compound & symmetry & theory & result \\
\hline
cubic Li$_{6}$ZnI$_{8}$ & Fm$\bar{3}$m & r2SCAN+rVV10 & average Bader volume of Li 4.1 Å3; average Bader volume of Zn 13.4 Å3; average Bader volume of I 47.2 Å3 \\
orthorhombic Ti$_{3}$PdN & Cmcm & r2SCAN meta-GGA & average Bader volume of Ti 10.8 Å3; average Bader volume of Pd 24.3 Å3; average Bader volume of N 11.6 Å3 \\
K2TiTe2Se & P-1 & r2SCAN+rVV10 & average Bader volume of K 23.1 Å3; average Bader volume of Ti 12.0 Å3; average Bader volume of Te 57.1 Å3; average Bader volume of Se 42.4 Å3 \\
monoclinic zinc pyroarsenate & C2/m & r2SCAN meta-GGA & average Bader volume of Zn 9.5 Å3; average Bader volume of As 7.1 Å3; average Bader volume of O 13.9 Å3 \\
C13H18N4O2 & P-1 & r2SCAN+rVV10 & average Bader volume of C 8.9 Å3; average Bader volume of H 6.2 Å3; average Bader volume of O 16.5 Å3; average Bader volume of N 12.3 Å3 \\
orthorhombic selenium monosulfide & Fddd & r2SCAN+rVV10 & average Bader volume of Se 32.6 Å3; average Bader volume of S 29.5 Å3 \\
orthorhombic Ti$_{3}$W$_{2}$O$_{12}$ & Pbcn & r2SCAN meta-GGA & average Bader volume of Ti 8.7 Å3; average Bader volume of W 8.6 Å3; average Bader volume of O 17.6 Å3 \\
tetragonal ordered Mg$_{0.5}$Zn$_{0.5}$Ga$_{3}$ & P4/mmm & r2SCAN meta-GGA & average Bader volume of Mg 8.8 Å3; average Bader volume of Zn 15.9 Å3; average Bader volume of Ga 20.7 Å3 \\
monoclinic CsRbGeSe$_{2}$S & C2/m & r2SCAN+rVV10 & average Bader volume of Cs 39.2 Å3; average Bader volume of Rb 29.2 Å3; average Bader volume of Ge 15.3 Å3; average Bader volume of Se 40.2 Å3; average Bader volume of S 37.7 Å3 \\
rhombohedral Li$_{6}$TlIrO$_{6}$ & R$\bar{3}$m & r2SCAN meta-GGA & average Bader volume of Li 2.8 Å3; average Bader volume of Tl 24.2 Å3; average Bader volume of Ir 11.6 Å3; average Bader volume of O 14.4 Å3 \\
monoclinic ScHf$_{3}$Pd$_{4}$ & Pm & r2SCAN meta-GGA & average Bader volume of Sc 11.0 Å3; average Bader volume of Hf 14.7 Å3; average Bader volume of Pd 23.3 Å3 \\
rhombohedral SrCuAu$_{4}$Sn$_{2}$ & R$\bar{3}$m & r2SCAN meta-GGA & average Bader volume of Sr 19.8 Å3; average Bader volume of Cu 11.8 Å3; average Bader volume of Au 24.8 Å3; average Bader volume of Sn 21.8 Å3 \\
rhombohedral BaLa$_{2}$Ni$_{9}$ & R$\bar{3}$m & r2SCAN meta-GGA & average Bader volume of Ba 20.6 Å3; average Bader volume of La 19.6 Å3; average Bader volume of Ni 13.9 Å3 \\
cubic BaSr$_{2}$F & Fd$\bar{3}$m & r2SCAN+rVV10 & average Bader volume of Ba 48.5 Å3; average Bader volume of Sr 58.5 Å3; average Bader volume of F 16.7 Å3 \\
BaAu11Al & C2/m & r2SCAN meta-GGA & average Bader volume of Ba 23.5 Å3; average Bader volume of Au 20.3 Å3; average Bader volume of Al 6.7 Å3 \\
orthorhombic Ba$_{5}$Rh & Pmma & r2SCAN meta-GGA & average Bader volume of Ba 52.3 Å3; average Bader volume of Rh 43.8 Å3 \\
CsRbMoSeS2 & C2/m & r2SCAN+rVV10 & average Bader volume of Cs 39.0 Å3; average Bader volume of Rb 28.9 Å3; average Bader volume of Mo 16.8 Å3; average Bader volume of Se 43.6 Å3; average Bader volume of S 34.9 Å3 \\
monoclinic Ba$_{3}$Rh$_{2}$Hg$_{2}$ & C2/m & r2SCAN meta-GGA & average Bader volume of Ba 30.3 Å3; average Bader volume of Rh 26.8 Å3; average Bader volume of Hg 39.9 Å3 \\
orthorhombic VCrNi$_{6}$ & Pmm2 & r2SCAN meta-GGA & average Bader volume of V 9.1 Å3; average Bader volume of Cr 9.6 Å3; average Bader volume of Ni 11.4 Å3 \\
cubic Co$_{2}$CrGa & Fm$\bar{3}$m & r2SCAN meta-GGA & average Bader volume of Co 12.1 Å3; average Bader volume of Cr 9.9 Å3; average Bader volume of Ga 11.6 Å3 \\
monoclinic TlCaZnBr$_{5}$ & C2/c & r2SCAN+rVV10 & average Bader volume of Tl 33.5 Å3; average Bader volume of Ca 13.8 Å3; average Bader volume of Zn 13.8 Å3; average Bader volume of Br 40.1 Å3 \\
hexagonal Y$_{3}$Mg$_{3}$PtCuZn & P$\bar{6}$ & r2SCAN meta-GGA & average Bader volume of Y 17.7 Å3; average Bader volume of Mg 8.8 Å3; average Bader volume of Pt 40.1 Å3; average Bader volume of Cu 39.9 Å3; average Bader volume of Zn 36.7 Å3 \\
tetragonal Sr$_{3}$Ca$_{12}$Al & P4/mmm & r2SCAN meta-GGA & average Bader volume of Sr 32.4 Å3; average Bader volume of Ca 42.4 Å3; average Bader volume of Al 72.5 Å3 \\
orthorhombic MoRhSi & Pnma & r2SCAN meta-GGA & average Bader volume of Mo 14.4 Å3; average Bader volume of Rh 16.4 Å3; average Bader volume of Si 11.1 Å3 \\